DFT results

When Mg at a Σ = 19 (116)[11̄0] symmetric tilt GB in body-centred cubic Mo (one solute atom per 0.61 nm²) is calculated with r2SCAN (remark: not checked against measurements), the ΔE_seg,FS from substitutional bulk Mo, solute in as-cleaved position, negative if bound is -1.61 eV.